Simulation summary

LDA gives tetragonal FePdPt4 [P4/mmm, no. 123] (remark: doubtful: it includes the strain energy of another functional's geometry) a ΔE_f of -0.08 eV/atom.

r²SCAN predicts that ruthenium substituting for hafnium in orthorhombic HfSiW [Pnma, no. 62] (1 in 8) has an a-axis length of 6.900 angstrom, a b-axis length of 3.459 angstrom, a unit-cell parameter c of 8.142 angstrom, a mean dopant–neighbour distance over the 9 closest atoms of 2.852 angstrom and a ΔV/V (per-atom volumes) of -1.503 %.

TM predicts that orthorhombic BiLa2Mg2OSb [Cmcm, no. 63] (remark: doubtful: it includes the strain energy of another functional's geometry) has a mixing energy relative to Mg2La2Sb2O and Mg2La2Bi2O in the I4/mmm structure of 2.572 meV per atom.

PBEsol predicts that škáchaite (C2CaCoO6) has a maximum local spin moment of 2.558 μ_B.

r²SCAN gives a neutral hafnium-on-zirconium antisite in trigonal As2Hf3Sb2Zr [P3m1, no. 156] (32-atom cell) a mean outward relaxation of the nearest neighbours around the defect of -0.017 angstrom and a greatest distance moved by any host atom of 0.022 angstrom.

LDA predicts that a neutral sulfur-on-thallium antisite in tetragonal Fe2S2Tl [I4/mmm, no. 139] (25-atom cell, from the pure elements) (remark: doubtful: it includes the strain energy of another functional's geometry) has an energy of formation of 0.29 eV.

r²SCAN predicts that a (100) slab of tetragonal AuCuGe2Sr [I-4m2, no. 119] (10.9 Å film) has an avg. NN distance r_NN of 2.659 angstrom, a z_max − z_min of the slab's atomic positions of 9.296 angstrom and a minimum interatomic distance of 2.476 angstrom.

PBEsol gives a (100) slab of orthorhombic Ag5AlLa6 [Cmmm, no. 65] (7.9 Å film) a DOS within ~0.2 eV of E_F of 1.206 states/eV per atom.

HSE06 gives Ca3Y3P3Te2S [Cm] a calculated band gap of 1.22 eV.

r²SCAN-L gives hexagonal CuPSr [P-6m2, no. 187] a DOS within ~0.2 eV of E_F of 0.217 states/eV per atom and an avg. Fermi velocity v_F of 3.191 10⁵ m/s.

MS0 gives a (100) slab of tetragonal RhSn4 [P4/nbm, no. 125] (12.6 Å film) a DOS within ~0.2 eV of E_F of 0.493 states/eV per atom.

r²SCAN+SOC gives rhombohedral ordered W0.625Mo0.375 [R32, no. 155] a DOS within ~0.4 eV of E_F of 0.451 states/eV per atom.

mBJ gives a neutral vacancy on the lithium sublattice (site 3 of 3) in monoclinic Li2O3Ta [C2/m, no. 12] (36-atom cell) a total magnetization of the cell of 1 μ_B and a maximum local spin moment of 0.192 μ_B.

HSE06 gives a neutral H interstitial in Ca3Mg2Ag [C2/m] (36-atom cell, from the pure elements) (remark: doubtful: it includes the strain energy of another functional's geometry) an energy of formation of -0.39 eV.

MACE-MPA-0 (machine-learned potential) predicts that the (100) surface of MgAuCu2 [I4/mmm] (5.8 Å film) has a surface formation energy of 1.05 J/m².

LDA gives a (110) slab of tetragonal MgNNi [P4/mmm, no. 123] (11.0 Å film) (remark: doubtful: it includes the strain energy of another functional's geometry) a surface formation energy of 1.03 J/m².